Relaxed structures from a DFT study of In on P's site near the interface of pseudomorphic In0.5Ga0.5As on InP(001)

They can include metastable forms and reference structures, such as a clean host or a free molecule. Learned potentials proposed many of the starting structures, and made any amorphous part.

A periodic cell (As56Ga24In73P39, net moment 2 μB), relaxed in r2SCAN:
192
Lattice="11.8138 0 0 0 11.8138 0 0 0 35.5036" pbc="T T T"
As 4.37 1.569 0.771
As 10.278 1.569 0.771
As 1.528 4.333 0.772
As 7.436 4.335 0.771
As 4.372 7.476 0.771
As 10.276 7.475 0.772
As 1.529 10.243 0.771
As 7.436 10.241 0.772
In 5.906 0.001 2.207
In 11.813 0 2.208
Ga 2.952 2.953 2.243
Ga 8.859 2.953 2.242
In 5.906 5.907 2.208
In 11.812 5.907 2.207
Ga 2.952 8.861 2.242
Ga 8.858 8.86 2.243
As 1.603 1.459 3.685
As 7.51 1.458 3.685
As 4.304 4.447 3.685
As 10.212 4.447 3.684
As 1.603 7.365 3.685
As 7.51 7.365 3.685
As 4.305 10.354 3.684
As 10.212 10.353 3.685
In 0.003 2.955 5.132
In 5.91 2.955 5.133
In 0.003 8.862 5.134
In 5.911 8.863 5.131
Ga 2.957 0.002 5.159
Ga 8.864 0.001 5.16
Ga 2.956 5.908 5.161
Ga 8.863 5.908 5.16
As 4.322 1.478 6.608
As 10.23 1.478 6.607
As 1.593 4.43 6.608
As 7.5 4.431 6.608
As 4.325 7.386 6.606
As 10.229 7.385 6.608
As 1.593 10.339 6.607
As 7.5 10.337 6.609
In 0.007 0.004 8.082
In 5.913 0.002 8.081
Ga 2.959 2.956 8.064
Ga 8.867 2.956 8.061
In 0.004 5.908 8.08
In 5.914 5.911 8.081
Ga 2.962 8.866 8.059
Ga 8.866 8.862 8.064
As 1.604 1.488 9.536
As 7.512 1.488 9.529
As 4.317 4.426 9.531
As 10.223 4.422 9.534
As 1.605 7.398 9.522
As 7.511 7.394 9.536
As 4.319 10.332 9.534
As 10.226 10.331 9.532
Ga 2.964 0.006 10.989
Ga 8.869 0.005 10.983
In 0.007 2.957 11.011
In 5.918 2.958 11.001
Ga 2.959 5.918 10.978
Ga 8.869 5.909 10.989
In 0.015 8.864 11
In 5.916 8.865 11.011
As 1.594 4.466 12.45
As 4.33 1.471 12.457
As 10.231 1.461 12.46
As 7.501 4.449 12.46
As 4.32 7.374 12.456
As 10.244 7.369 12.451
As 1.599 10.357 12.458
As 7.51 10.361 12.457
Ga 2.962 2.979 13.875
Ga 8.866 2.955 13.893
Ga 2.962 8.868 13.897
Ga 8.885 8.866 13.879
In 5.919 0.009 13.952
In 0.009 5.915 13.964
In 5.904 5.91 13.951
In 0.005 11.81 13.955
As 1.61 1.535 15.348
As 7.525 7.423 15.35
As 7.519 1.514 15.392
As 4.304 4.41 15.392
As 10.217 4.399 15.386
As 1.611 7.425 15.394
As 4.317 10.316 15.382
As 10.232 10.293 15.395
Ga 2.959 0.042 16.774
Ga 2.962 5.929 16.833
Ga 8.849 5.914 16.792
Ga 8.878 11.809 16.809
In 0.011 2.948 16.876
In 5.909 2.964 16.886
In 0.025 8.86 16.923
In 5.942 8.868 16.857
As 4.368 1.387 18.301
As 10.28 1.375 18.303
As 1.531 4.532 18.308
As 7.448 4.542 18.304
As 4.403 7.319 18.282
As 10.254 7.269 18.298
As 7.461 10.446 18.302
As 1.575 10.496 18.271
In 8.821 2.919 19.848
In 3.073 9.005 19.834
In 0.015 0.001 19.914
In 5.943 0.041 19.904
In 2.944 2.953 19.863
In 11.661 5.765 19.928
In 5.9 5.923 19.911
In 8.852 8.851 19.866
In 1.483 7.437 21.332
P 1.472 1.5 21.383
P 7.379 1.504 21.388
P 10.248 4.309 21.416
P 4.469 4.372 21.367
P 7.374 7.404 21.382
P 10.312 10.343 21.368
P 4.522 10.397 21.387
In 2.961 0.002 22.837
In 8.839 0.009 22.862
In 5.916 2.932 22.907
In 11.802 2.925 22.893
In 8.834 5.893 22.85
In 5.908 8.864 22.88
In 3.041 5.76 22.968
In 11.666 8.957 23.023
P 4.414 1.465 24.361
P 10.323 1.455 24.366
P 1.459 4.377 24.401
P 7.374 4.433 24.367
P 4.445 7.376 24.37
P 10.266 7.354 24.402
P 7.384 10.337 24.36
P 1.483 10.374 24.375
In 8.853 2.948 25.838
In 11.804 5.9 25.845
In 2.943 8.852 25.833
In 5.898 11.806 25.835
In 11.805 0.011 25.866
In 2.947 2.913 25.876
In 5.913 5.902 25.863
In 8.816 8.857 25.876
P 7.372 1.471 27.311
P 4.42 4.425 27.319
P 10.327 4.424 27.319
P 1.466 7.379 27.31
P 4.42 10.331 27.312
P 10.327 10.331 27.319
P 1.463 1.464 27.356
P 7.362 7.377 27.354
In 5.9 2.947 28.793
In 11.799 2.957 28.808
In 2.942 5.903 28.794
In 8.857 5.897 28.808
In 5.882 8.862 28.809
In 11.805 8.854 28.793
In 2.95 11.795 28.81
In 8.849 11.812 28.794
P 4.418 1.48 30.269
P 10.318 1.48 30.271
P 1.474 4.424 30.272
P 7.379 4.414 30.271
P 4.406 7.386 30.275
P 10.327 7.389 30.271
P 1.472 10.316 30.274
P 7.379 10.329 30.269
In 5.901 0 31.728
In 5.898 5.904 31.724
In 11.808 5.907 31.73
In 11.805 11.81 31.724
In 8.85 2.949 31.77
In 2.947 2.951 31.764
In 2.941 8.854 31.776
In 8.852 8.859 31.764
P 1.464 1.451 33.217
P 7.37 1.45 33.224
P 4.428 4.451 33.219
P 10.335 4.452 33.219
P 1.461 7.356 33.229
P 7.37 7.358 33.217
P 4.429 10.359 33.219
P 10.335 10.359 33.219
In 2.948 0 34.724
In 5.9 2.954 34.672
In 11.809 2.952 34.669
In 2.949 5.904 34.728
In 8.854 5.906 34.723
In 5.902 8.859 34.67
In 11.806 8.861 34.674
In 8.856 11.812 34.726

A periodic cell (As56Ga24In73P39, charge +2, net moment 2 μB), relaxed in r2SCAN:
192
Lattice="11.8138 0 0 0 11.8138 0 0 0 35.5036" pbc="T T T"
As 4.374 1.568 0.777
As 10.282 1.569 0.777
As 1.533 4.333 0.777
As 7.44 4.335 0.777
As 4.376 7.476 0.778
As 10.281 7.475 0.777
As 1.534 10.242 0.777
As 7.44 10.241 0.777
In 0 -0.001 2.212
Ga 2.953 2.953 2.248
Ga 8.86 2.953 2.247
In 0 5.906 2.211
In 5.907 5.906 2.212
Ga 2.953 8.86 2.247
Ga 8.86 8.859 2.247
In 5.907 11.813 2.211
As 1.6 1.462 3.689
As 7.507 1.46 3.689
As 4.301 4.45 3.689
As 10.208 4.45 3.689
As 1.6 7.367 3.688
As 7.507 7.368 3.689
As 4.301 10.357 3.689
As 10.209 10.357 3.689
In 5.904 2.956 5.13
In 11.81 2.957 5.132
In 5.904 8.864 5.131
In 11.811 8.863 5.13
Ga 2.951 0.005 5.159
Ga 8.858 0.004 5.16
Ga 2.95 5.911 5.161
Ga 8.857 5.91 5.159
As 4.313 1.485 6.61
As 10.22 1.484 6.611
As 1.583 4.435 6.612
As 7.49 4.434 6.609
As 4.312 7.392 6.612
As 10.219 7.392 6.609
As 1.583 10.342 6.609
As 7.49 10.341 6.611
In 5.901 0.007 8.072
In 11.809 0.007 8.073
Ga 2.948 2.961 8.058
Ga 8.854 2.962 8.057
In 5.902 5.914 8.072
In 11.804 5.913 8.073
Ga 2.949 8.873 8.057
Ga 8.854 8.867 8.058
As 1.59 1.492 9.533
As 7.496 1.492 9.53
As 4.302 4.434 9.532
As 10.208 4.433 9.534
As 1.585 7.404 9.528
As 7.497 7.398 9.532
As 4.303 10.343 9.535
As 10.21 10.341 9.532
Ga 2.947 0.015 10.979
Ga 8.853 0.012 10.973
In 5.899 2.963 10.991
In 11.805 2.963 10.992
Ga 2.941 5.923 10.967
Ga 8.851 5.917 10.979
In 5.901 8.871 10.991
In 11.804 8.874 10.995
As 1.577 4.465 12.446
As 4.301 7.386 12.446
As 4.31 1.479 12.46
As 10.214 1.474 12.454
As 7.486 4.453 12.458
As 10.214 7.38 12.457
As 1.58 10.368 12.457
As 7.489 10.365 12.451
In 5.905 0.017 13.936
In 11.798 0.013 13.938
Ga 2.945 2.987 13.866
Ga 8.848 2.958 13.879
In 5.877 5.913 13.922
In 11.801 5.917 13.938
Ga 2.946 8.878 13.876
Ga 8.852 8.878 13.874
As 1.591 1.547 15.358
As 7.503 1.517 15.388
As 4.292 4.412 15.389
As 10.196 4.41 15.378
As 1.595 7.428 15.373
As 7.477 7.426 15.352
As 4.296 10.327 15.377
As 10.205 10.312 15.383
Ga 8.857 0.004 16.802
Ga 2.961 0.061 16.761
Ga 2.935 5.931 16.796
Ga 8.801 5.902 16.76
In 5.896 2.963 16.874
In 11.788 2.959 16.869
In 0 8.863 16.866
In 5.907 8.887 16.86
As 10.201 7.301 18.238
As 1.526 10.51 18.241
As 4.359 1.395 18.308
As 10.262 1.38 18.308
As 1.546 4.534 18.311
As 7.432 4.537 18.305
As 4.377 7.278 18.303
As 7.444 10.449 18.306
In 3.112 9.089 19.718
In 11.574 5.761 19.791
In 0.015 0.031 19.91
In 5.927 0.037 19.906
In 8.816 2.927 19.853
In 2.948 2.953 19.882
In 5.911 5.909 19.933
In 8.827 8.846 19.857
In 1.536 7.345 21.268
P 10.348 10.309 21.339
P 1.476 1.501 21.387
P 7.379 1.493 21.39
P 10.281 4.334 21.405
P 4.454 4.391 21.391
P 7.378 7.4 21.387
P 4.497 10.362 21.401
In 2.97 0.018 22.842
In 8.834 5.882 22.845
In 8.857 0.002 22.869
In 0.006 2.933 22.896
In 5.924 2.93 22.927
In 5.926 8.852 22.895
In 3.097 5.769 23.075
In 11.614 9.04 23.113
P 10.347 1.448 24.354
P 4.435 1.451 24.366
P 1.475 4.372 24.411
P 7.4 4.42 24.368
P 10.314 7.317 24.379
P 4.494 7.383 24.417
P 1.532 10.346 24.369
P 7.407 10.328 24.353
In 0.003 0.004 25.875
In 2.979 2.902 25.894
In 8.875 2.931 25.853
In 0.022 5.882 25.888
In 5.956 5.876 25.899
In 2.974 8.835 25.886
In 8.847 8.855 25.879
In 5.925 11.796 25.852
P 1.488 1.447 27.347
P 7.394 1.461 27.314
P 4.444 4.413 27.328
P 10.344 4.408 27.324
P 1.486 7.37 27.332
P 4.45 10.329 27.323
P 10.352 10.32 27.316
P 7.407 7.368 27.352
In 0.006 2.939 28.82
In 5.923 2.934 28.814
In 2.967 5.89 28.82
In 8.885 5.885 28.832
In 0.009 8.849 28.819
In 5.915 8.852 28.822
In 2.973 11.788 28.831
In 8.869 11.802 28.81
P 4.436 1.474 30.277
P 10.337 1.47 30.274
P 1.492 4.409 30.275
P 7.398 4.407 30.277
P 4.433 7.38 30.276
P 10.346 7.382 30.282
P 1.49 10.313 30.281
P 7.401 10.32 30.274
In 0.012 5.895 31.744
In 5.916 5.896 31.74
In 0.007 11.803 31.741
In 5.918 11.804 31.742
In 2.963 2.942 31.782
In 8.867 2.94 31.784
In 2.962 8.846 31.787
In 8.868 8.851 31.783
P 1.476 1.446 33.224
P 7.383 1.445 33.229
P 4.441 4.447 33.225
P 10.348 4.446 33.224
P 1.478 7.351 33.23
P 7.383 7.353 33.224
P 4.442 10.354 33.224
P 10.348 10.354 33.226
In 0.005 2.947 34.68
In 5.911 2.947 34.681
In 2.96 5.899 34.738
In 8.865 5.901 34.734
In 0.004 8.854 34.681
In 5.912 8.854 34.68
In 2.958 11.808 34.734
In 8.866 11.807 34.737

A periodic cell (As56Ga24In73P39, charge -2), relaxed in r2SCAN:
192
Lattice="11.8138 0 0 0 11.8138 0 0 0 35.5036" pbc="T T T"
As 4.374 1.57 0.771
As 10.284 1.571 0.772
As 1.534 4.333 0.773
As 7.442 4.337 0.772
As 4.378 7.478 0.773
As 10.279 7.477 0.773
As 1.535 10.246 0.773
As 7.441 10.241 0.772
In 0.001 0 2.206
In 5.908 -0.001 2.203
Ga 2.954 2.952 2.241
Ga 8.862 2.953 2.24
In 0.001 5.906 2.204
In 5.909 5.906 2.206
Ga 2.955 8.86 2.241
Ga 8.861 8.859 2.241
As 1.605 1.458 3.683
As 7.511 1.458 3.683
As 4.306 4.446 3.683
As 10.214 4.447 3.683
As 1.604 7.365 3.683
As 7.511 7.365 3.683
As 4.307 10.354 3.683
As 10.213 10.353 3.683
In 0.003 2.952 5.132
In 5.909 2.952 5.135
In 0.002 8.859 5.135
In 5.91 8.859 5.132
Ga 2.955 0 5.159
Ga 2.956 5.905 5.16
Ga 8.862 5.906 5.159
Ga 8.863 11.812 5.16
As 4.32 1.475 6.606
As 10.23 1.474 6.604
As 1.591 4.427 6.604
As 7.497 4.431 6.605
As 4.324 7.381 6.603
As 10.225 7.381 6.604
As 1.591 10.339 6.603
As 7.498 10.335 6.605
In 0.003 -0.001 8.088
Ga 2.955 2.951 8.067
Ga 8.864 2.953 8.06
In 5.91 5.906 8.088
In 11.812 5.901 8.081
Ga 2.959 8.862 8.056
Ga 8.862 8.858 8.067
In 5.907 11.81 8.084
As 1.599 1.485 9.535
As 7.507 1.485 9.519
As 4.312 4.419 9.528
As 10.22 4.415 9.529
As 1.599 7.394 9.508
As 7.506 7.392 9.535
As 4.314 10.323 9.528
As 10.221 10.323 9.529
Ga 8.861 0.001 10.983
In 5.914 2.949 11.007
In 0.001 2.951 11.022
Ga 2.948 5.914 10.976
Ga 8.866 5.902 10.994
In 0.01 8.852 11.004
In 5.908 8.859 11.022
Ga 2.958 11.808 10.993
As 4.327 1.455 12.448
As 1.587 4.467 12.444
As 4.303 7.364 12.448
As 10.243 7.358 12.447
As 10.222 1.45 12.454
As 7.497 4.443 12.451
As 1.593 10.342 12.45
As 7.501 10.363 12.45
Ga 8.861 2.949 13.901
Ga 2.958 2.968 13.87
In 5.889 5.898 13.948
Ga 2.95 8.854 13.913
Ga 8.878 8.864 13.878
In 0.005 5.908 13.985
In 5.909 11.812 13.973
In 11.807 11.79 13.957
As 1.603 1.519 15.316
As 7.504 7.422 15.316
As 7.512 1.509 15.393
As 4.308 4.383 15.377
As 10.208 4.387 15.384
As 1.605 7.416 15.409
As 4.307 10.301 15.386
As 10.219 10.284 15.392
Ga 2.938 0.038 16.777
Ga 2.965 5.889 16.841
Ga 8.826 5.923 16.779
Ga 8.867 11.803 16.83
In 0.013 2.922 16.872
In 5.905 2.952 16.916
In 5.939 8.848 16.869
In 0.002 8.851 16.951
As 4.358 1.365 18.306
As 10.277 1.369 18.307
As 1.524 4.493 18.277
As 7.456 4.537 18.304
As 10.218 7.248 18.275
As 4.41 7.289 18.266
As 7.451 10.432 18.309
As 1.564 10.498 18.263
In 2.989 8.91 19.819
In 5.922 0.011 19.937
In 8.845 2.935 19.879
In 2.955 2.963 19.88
In 5.894 5.899 19.931
In 11.762 5.868 19.902
In 8.876 8.856 19.89
In -0.001 11.794 19.94
P 1.471 1.498 21.386
P 7.379 1.498 21.382
P 4.499 4.339 21.391
P 10.3 4.36 21.378
In 1.464 7.433 21.409
P 7.374 7.402 21.386
P 4.472 10.346 21.373
P 10.287 10.365 21.409
In 8.874 5.907 22.848
In 2.951 11.795 22.846
In 8.834 0.024 22.861
In 5.934 2.924 22.903
In 0.004 2.966 22.89
In 3.012 5.85 22.869
In 5.889 8.854 22.888
In 11.754 8.922 22.963
P 4.419 1.462 24.364
P 10.332 1.476 24.366
P 1.505 4.388 24.398
P 7.393 4.441 24.365
P 4.476 7.351 24.403
P 10.265 7.394 24.413
P 7.379 10.341 24.364
P 1.462 10.413 24.418
In 8.867 2.963 25.828
In 0.001 5.907 25.792
In 2.953 8.86 25.792
In 5.896 11.806 25.829
In 0.006 0.05 25.877
In 2.941 2.917 25.864
In 5.945 5.919 25.868
In 8.812 8.854 25.872
P 7.381 1.477 27.312
P 4.438 4.424 27.318
P 10.346 4.439 27.32
P 1.474 7.384 27.297
P 4.423 10.329 27.321
P 10.329 10.345 27.32
P 1.476 1.484 27.395
P 7.379 7.383 27.395
In 8.856 0.004 28.785
In 5.908 2.951 28.782
In 11.808 2.979 28.809
In 2.951 5.909 28.765
In 8.881 5.902 28.807
In 0.001 8.86 28.764
In 5.883 8.867 28.808
In 2.958 11.795 28.806
P 4.43 1.482 30.277
P 10.325 1.489 30.277
P 1.488 4.441 30.282
P 7.392 4.416 30.277
P 4.407 7.387 30.282
P 10.348 7.398 30.281
P 1.477 10.314 30.28
P 7.386 10.335 30.278
In 5.91 0.004 31.725
In 11.812 -0.001 31.711
In 0.009 5.917 31.73
In 5.905 5.905 31.711
In 2.956 2.956 31.753
In 8.857 2.951 31.766
In 2.944 8.853 31.77
In 8.862 8.863 31.753
P 1.471 1.453 33.216
P 7.378 1.453 33.233
P 4.438 4.454 33.223
P 10.345 4.456 33.222
P 1.471 7.361 33.245
P 7.378 7.36 33.216
P 4.435 10.36 33.222
P 10.343 10.363 33.222
In 2.953 0.001 34.716
In 0.002 2.953 34.663
In 5.906 2.955 34.669
In 2.959 5.903 34.726
In 8.86 5.908 34.716
In 5.908 8.859 34.663
In 11.81 8.866 34.672
In 8.863 11.812 34.723

A periodic cell (As56Ga24In73P39, charge -1, net moment 1 μB), relaxed in r2SCAN:
192
Lattice="11.8138 0 0 0 11.8138 0 0 0 35.5036" pbc="T T T"
As 4.375 1.567 0.774
As 10.284 1.568 0.775
As 1.534 4.331 0.776
As 7.442 4.335 0.775
As 4.378 7.476 0.777
As 10.281 7.474 0.775
As 1.536 10.242 0.776
As 7.441 10.239 0.775
Ga 2.955 2.95 2.245
Ga 8.862 2.952 2.245
In 0.002 5.904 2.209
In 5.91 5.904 2.21
Ga 2.956 8.859 2.245
Ga 8.861 8.858 2.245
In 0.002 11.812 2.21
In 5.909 11.812 2.208
As 1.603 1.459 3.686
As 7.51 1.459 3.686
As 4.305 4.447 3.686
As 10.212 4.447 3.687
As 1.603 7.366 3.686
As 7.51 7.365 3.686
As 4.306 10.355 3.687
As 10.211 10.354 3.686
In 0 2.953 5.135
In 5.907 2.953 5.136
In 0 8.86 5.136
In 5.908 8.86 5.134
Ga 2.954 0.002 5.161
Ga 8.861 0 5.163
Ga 2.954 5.907 5.163
Ga 8.859 5.907 5.161
As 4.316 1.479 6.609
As 10.225 1.478 6.608
As 1.587 4.43 6.607
As 7.493 4.433 6.607
As 4.319 7.386 6.607
As 10.221 7.385 6.607
As 1.587 10.342 6.606
As 7.494 10.337 6.608
In 0 0.003 8.087
In 5.904 0.001 8.083
Ga 2.951 2.956 8.067
Ga 8.859 2.957 8.061
In 5.906 5.91 8.086
In 11.808 5.906 8.08
Ga 2.954 8.867 8.058
Ga 8.858 8.862 8.067
As 1.594 1.49 9.536
As 7.501 1.49 9.523
As 4.305 4.427 9.531
As 10.213 4.422 9.532
As 1.591 7.401 9.513
As 7.5 7.396 9.536
As 4.307 10.332 9.531
As 10.216 10.33 9.531
Ga 2.953 0.004 10.993
Ga 8.856 0.007 10.981
In 5.906 2.956 11.004
In 11.809 2.958 11.016
Ga 2.94 5.923 10.975
Ga 8.858 5.908 10.992
In 0.003 8.861 11.005
In 5.902 8.865 11.016
As 1.578 4.474 12.445
As 4.296 7.376 12.448
As 4.319 1.468 12.454
As 10.216 1.46 12.454
As 7.488 4.449 12.456
As 10.232 7.367 12.451
As 1.587 10.353 12.454
As 7.494 10.368 12.45
Ga 2.949 2.982 13.87
Ga 8.853 2.954 13.895
In 5.876 5.907 13.941
Ga 2.945 8.867 13.908
Ga 8.867 8.87 13.875
In 5.905 0.008 13.963
In 11.807 5.914 13.979
In 11.803 11.806 13.953
As 1.592 1.54 15.325
As 7.485 7.43 15.321
As 7.504 1.516 15.394
As 4.294 4.399 15.386
As 10.195 4.394 15.385
As 1.599 7.423 15.402
As 4.303 10.318 15.386
As 10.212 10.295 15.386
Ga 2.941 0.062 16.767
Ga 2.95 5.908 16.84
Ga 8.8 5.919 16.766
Ga 8.863 11.809 16.818
In 0 2.941 16.878
In 5.896 2.961 16.904
In 5.926 8.863 16.87
In 11.811 8.859 16.927
As 10.196 7.26 18.245
As 1.556 10.517 18.238
As 4.35 1.39 18.314
As 10.267 1.373 18.309
As 1.508 4.52 18.296
As 7.433 4.543 18.311
As 4.391 7.308 18.28
As 7.449 10.444 18.31
In 2.993 8.976 19.801
In 5.924 0.03 19.923
In 8.827 2.932 19.866
In 2.943 2.985 19.884
In 5.876 5.913 19.933
In 11.684 5.871 19.884
In 8.86 8.846 19.869
In 0.013 11.811 19.921
In 1.472 7.422 21.339
P 1.474 1.5 21.386
P 7.378 1.498 21.393
P 10.287 4.342 21.377
P 4.436 4.406 21.42
P 7.375 7.4 21.385
P 10.34 10.314 21.385
P 4.49 10.358 21.369
In 8.857 5.885 22.834
In 2.969 11.807 22.831
In 8.858 0 22.853
In 5.909 2.945 22.899
In 0.001 2.957 22.885
In 5.9 8.857 22.882
In 2.973 5.893 22.997
In 11.728 8.93 23.055
P 4.427 1.457 24.363
P 10.343 1.458 24.357
P 1.488 4.364 24.422
P 7.394 4.428 24.366
P 10.276 7.344 24.412
P 4.502 7.37 24.428
P 7.396 10.332 24.356
P 1.505 10.389 24.407
In 8.87 2.942 25.829
In 0.006 5.88 25.838
In 2.977 8.852 25.837
In 5.914 11.802 25.829
In 0.009 0.026 25.871
In 2.958 2.901 25.878
In 5.958 5.898 25.884
In 8.828 8.85 25.872
P 7.389 1.467 27.314
P 4.443 4.415 27.324
P 10.34 4.415 27.33
P 1.481 7.375 27.309
P 4.444 10.334 27.329
P 10.342 10.331 27.319
P 1.483 1.459 27.381
P 7.397 7.373 27.385
In 5.917 2.941 28.794
In 0.001 2.955 28.813
In 2.959 5.898 28.784
In 8.886 5.891 28.821
In 0.008 8.851 28.784
In 5.902 8.857 28.814
In 2.968 11.788 28.82
In 8.864 11.807 28.792
P 4.436 1.477 30.281
P 10.331 1.476 30.279
P 1.491 4.424 30.279
P 7.395 4.408 30.281
P 4.419 7.381 30.28
P 10.351 7.388 30.284
P 1.485 10.308 30.283
P 7.396 10.327 30.279
In 0.014 5.904 31.736
In 5.91 5.898 31.723
In 0.004 11.804 31.723
In 5.916 11.809 31.732
In 2.961 2.949 31.765
In 8.863 2.942 31.774
In 2.953 8.845 31.777
In 8.868 8.855 31.765
P 1.475 1.448 33.22
P 7.382 1.447 33.234
P 4.44 4.449 33.226
P 10.348 4.449 33.224
P 1.476 7.353 33.241
P 7.381 7.354 33.22
P 4.44 10.354 33.224
P 10.348 10.356 33.227
In 0.005 2.948 34.67
In 5.909 2.95 34.675
In 2.961 5.899 34.733
In 8.864 5.902 34.723
In 0.002 8.858 34.677
In 5.911 8.855 34.67
In 2.957 11.81 34.723
In 8.866 11.808 34.73

A periodic cell (As56Ga24In73P39), relaxed in r2SCAN:
192
Lattice="11.8138 0 0 0 11.8138 0 0 0 35.5036" pbc="T T T"
As 4.377 1.565 0.776
As 10.286 1.565 0.777
As 1.535 4.329 0.778
As 7.443 4.332 0.776
As 4.38 7.473 0.778
As 10.283 7.47 0.776
As 1.537 10.239 0.776
As 7.443 10.236 0.776
Ga 2.956 2.949 2.247
Ga 8.864 2.95 2.247
In 0.003 5.902 2.212
In 5.911 5.902 2.212
Ga 2.957 8.858 2.248
Ga 8.863 8.856 2.247
In 0.004 11.809 2.212
In 5.91 11.81 2.21
As 1.603 1.459 3.687
As 7.51 1.458 3.687
As 4.304 4.447 3.687
As 10.211 4.447 3.688
As 1.603 7.366 3.687
As 7.51 7.365 3.686
As 4.305 10.355 3.687
As 10.211 10.354 3.687
In 0 2.953 5.134
In 5.907 2.954 5.135
In 0 8.861 5.135
In 5.908 8.861 5.133
Ga 2.954 0.003 5.16
Ga 8.861 0.001 5.162
Ga 2.953 5.908 5.163
Ga 8.859 5.908 5.161
As 4.314 1.483 6.609
As 10.224 1.481 6.608
As 1.585 4.433 6.608
As 7.492 4.435 6.607
As 4.317 7.39 6.607
As 10.22 7.388 6.607
As 1.586 10.344 6.605
As 7.493 10.339 6.608
In 5.902 0.004 8.078
In 11.813 0.006 8.082
Ga 2.949 2.96 8.064
Ga 8.857 2.96 8.059
In 5.904 5.913 8.081
In 11.805 5.91 8.077
Ga 2.952 8.871 8.056
Ga 8.857 8.865 8.064
As 1.591 1.494 9.535
As 7.497 1.494 9.523
As 4.301 4.434 9.531
As 10.209 4.429 9.531
As 1.586 7.407 9.514
As 7.497 7.399 9.535
As 4.304 10.339 9.531
As 10.214 10.336 9.53
Ga 2.95 0.012 10.989
Ga 8.854 0.012 10.974
In 5.902 2.963 10.996
In 11.806 2.964 11.007
Ga 2.936 5.929 10.969
Ga 8.853 5.913 10.988
In 0 8.869 11.001
In 5.9 8.871 11.006
As 1.573 4.479 12.443
As 4.29 7.387 12.444
As 10.227 7.374 12.45
As 7.491 10.372 12.446
As 4.314 1.479 12.455
As 10.212 1.468 12.451
As 7.482 4.454 12.456
As 1.583 10.364 12.457
In 5.905 0.017 13.948
In 11.8 0.007 13.947
Ga 2.943 2.994 13.865
Ga 8.848 2.957 13.886
In 5.866 5.914 13.928
Ga 2.945 8.879 13.9
Ga 8.862 8.875 13.867
In 11.801 5.919 13.968
As 1.585 1.559 15.333
As 7.473 7.436 15.316
As 7.501 1.52 15.393
As 4.286 4.412 15.388
As 10.187 4.399 15.383
As 1.595 7.43 15.393
As 4.302 10.335 15.383
As 10.209 10.305 15.38
Ga 8.78 5.916 16.747
Ga 8.863 0.001 16.808
Ga 2.945 0.082 16.755
Ga 2.941 5.926 16.832
In 5.89 2.969 16.89
In 11.804 2.96 16.882
In 5.925 8.881 16.859
In 11.811 8.868 16.905
As 10.179 7.27 18.213
As 1.557 10.528 18.22
As 4.347 1.41 18.318
As 10.265 1.372 18.311
As 1.502 4.548 18.312
As 7.421 4.545 18.313
As 4.392 7.318 18.276
As 7.452 10.454 18.312
In 3.018 9.019 19.777
In 0.033 0.007 19.906
In 5.926 0.043 19.912
In 8.814 2.925 19.855
In 2.936 3.001 19.885
In 5.867 5.921 19.93
In 11.61 5.873 19.869
In 8.848 8.831 19.851
In 1.485 7.409 21.256
P 1.477 1.505 21.384
P 7.377 1.497 21.399
P 10.273 4.326 21.378
P 4.384 4.463 21.433
P 7.373 7.399 21.383
P 10.396 10.259 21.362
P 4.505 10.366 21.366
In 2.982 0.003 22.813
In 8.835 5.864 22.822
In 8.879 11.796 22.849
In 0.003 2.954 22.882
In 5.885 2.963 22.897
In 5.908 8.86 22.879
In 2.943 5.942 23.084
In 11.668 8.951 23.159
P 10.355 1.444 24.348
P 7.412 10.323 24.348
P 4.43 1.451 24.359
P 1.48 4.354 24.434
P 7.392 4.415 24.366
P 10.275 7.294 24.417
P 4.525 7.384 24.448
P 1.539 10.361 24.388
In 8.873 2.924 25.83
In 5.927 11.798 25.828
In 0.012 0.008 25.868
In 2.97 2.893 25.886
In 0.014 5.854 25.879
In 5.966 5.88 25.898
In 2.996 8.843 25.875
In 8.831 8.845 25.882
P 7.395 1.457 27.314
P 4.447 4.405 27.329
P 10.335 4.393 27.337
P 1.487 7.367 27.319
P 4.46 10.337 27.334
P 10.352 10.318 27.316
P 1.49 1.44 27.367
P 7.408 7.361 27.381
In 0.006 2.933 28.817
In 5.923 2.931 28.803
In 2.966 5.888 28.8
In 8.89 5.878 28.835
In 0.013 8.842 28.8
In 5.914 8.85 28.821
In 2.976 11.783 28.831
In 8.871 11.797 28.798
P 4.441 1.472 30.284
P 10.336 1.463 30.281
P 1.493 4.409 30.276
P 7.398 4.399 30.284
P 4.428 7.375 30.279
P 10.355 7.379 30.287
P 1.492 10.303 30.285
P 7.404 10.319 30.28
In 0.019 5.893 31.741
In 5.915 5.891 31.732
In 0.01 11.796 31.733
In 5.922 11.801 31.738
In 2.965 2.942 31.774
In 8.869 2.934 31.781
In 2.961 8.839 31.784
In 8.873 8.847 31.775
P 1.478 1.442 33.223
P 7.386 1.44 33.234
P 4.443 4.444 33.228
P 10.351 4.442 33.225
P 1.48 7.346 33.239
P 7.385 7.348 33.222
P 4.444 10.349 33.225
P 10.351 10.349 33.229
In 0.008 2.942 34.676
In 5.913 2.945 34.679
In 2.964 5.895 34.739
In 8.868 5.897 34.729
In 5.915 8.85 34.676
In 0.007 8.85 34.681
In 2.961 11.804 34.729
In 8.87 11.802 34.735
